Q: What does r²SCAN+rVV10 give for Na2Ca2N [P-3m1]?
A: The density is 1.64 g/cm^3, the energy relative to competing phases is 8 meV per atom, the crystal binding energy relative to isolated atoms is 2.85 eV/atom and the N(E<sub>F</sub>) is 0.34 per eV per atom.

Q: What does r²SCAN+rVV10 give for a (110)-oriented surface of ClF<sub>8</sub>P [P-1]?
A: The valence band maximum below the vacuum level is 9.54 eV.